DFT results

- amorphous InGaZnO4 cooled from the melt at 270 K/ps, Ga atom (bonded to 4 O; 3.03 Å from the defect) at an O vacancy holding one H (charge -1; as H on metal; the missing O was bonded to 2 In and 2 Zn; nearest metals Zn at 1.7 Å, Zn at 1.9 Å, In at 2.7 Å, In at 2.7 Å and Ga at 3.2 Å): LAK on r²SCAN geometries (remark: such values missed their lab check; a learned potential made the glass; metals trap two of the electrons, and in HSE06 such forms are almost never as stable as charge +1; includes a lasting rearrangement of the glass) ⁷¹Ga quadrupole coupling constant (C_Q) 14.5 MHz